DFT (r2SCAN) run on MgCu2-type Al2Ca, (100)-oriented surface finished: surface energy γ = 1.04 J m⁻²
DFT (r2SCAN) run on ilmenite-type sodium niobate, (10-14)-oriented surface finished: surface energy γ = 0.60 J m⁻²
RPBE run on intermetallic LaPdIn4 (Cmcm), (010)-oriented surface finished: surface energy γ = 0.60 J m⁻²
r²SCAN+U run on scandium vanadate (ScVO4) (Cmcm), (112)-oriented surface finished: surface energy γ = 0.65 J m⁻²
DFT (r2SCAN) run on intermetallic Zr2RuGa3 (P6_3/mmc), (10-11)-oriented surface finished: surface energy γ = 1.75 J m⁻²
DFT (r2SCAN) run on Cu5O10As2 (P-1), (110)-oriented surface finished: surface energy γ = 0.46 J m⁻²
DFT (r2SCAN) run on intermetallic AcPd2Al5 (Immm), (121)-oriented surface finished: surface energy γ = 1.31 J m⁻²
DFT (r2SCAN) run on Th4As3S (P2/c), (10-1)-oriented surface finished: surface energy γ = 0.87 J m⁻²
r²SCAN+U+rVV10 run on orthorhombic perovskite VNdO3, (010)-oriented surface finished: surface energy γ = 1.80 J m⁻²
DFT (r2SCAN) run on FeCoB (iron cobalt boride) (Fmmm), (100)-oriented surface finished: surface energy γ = 2.73 J m⁻²
DFT (r2SCAN) run on intermetallic TmAuAl2 (Cmcm), (131)-oriented surface finished: surface energy γ = 1.41 J m⁻²
DFT (r2SCAN) run on potassium orthostannate (K4SnO4) (P-1), (10-1)-oriented surface finished: surface energy γ = 0.38 J m⁻²
r²SCAN+rVV10 run on RuAsTe (P21/c), (010) surface finished: surface energy γ = 1.37 J m⁻²
r²SCAN+rVV10 run on cubic cesium cadmium bromide, (210)-oriented surface finished: surface energy γ = 0.29 J m⁻²
DFT (r2SCAN) run on ordered In0.5Ga0.5N (Pna2_1), (120)-oriented surface finished: surface energy γ = 1.61 J m⁻²
DFT (r2SCAN) run on LaMg6Zn2 (P4/mmm), (113) surface (remark: perhaps lowered by a distortion) finished: surface energy γ = 0.89 J m⁻²
DFT (r2SCAN) run on intermetallic PdAg6 (R-3m), (10-11)-oriented surface finished: surface energy γ = 1.12 J m⁻²
DFT (r2SCAN) run on In6CaSrBaO12 (P-6), (10-10)-oriented surface finished: surface energy γ = 1.13 J m⁻²
DFT (r2SCAN) run on intermetallic Nb6AlSn (Pm-3), (221)-oriented surface finished: surface energy γ = 2.06 J m⁻²
DFT (r2SCAN) run on ferroelectric LiTaO3 (R3c), (01-12) surface finished: surface energy γ = 1.07 J m⁻²
DFT (r2SCAN) run on CuCd2InS4 (copper cadmium indium sulfide) (I-42m), (101)-oriented surface finished: surface energy γ = 0.52 J m⁻²
r²SCAN+rVV10 run on Ru2Ir (Cmcm), (010) surface finished: surface energy γ = 3.43 J m⁻²
DFT (LDA) run on CoNiSi4 (cobalt nickel silicide) (P4/mmm), (100)-oriented surface, nonmagnetic calculation finished: surface energy γ = 1.90 J m⁻²
DFT (r2SCAN) run on Ge2OsSi21O48 (P1), (101)-oriented surface finished: surface energy γ = 1.11 J m⁻²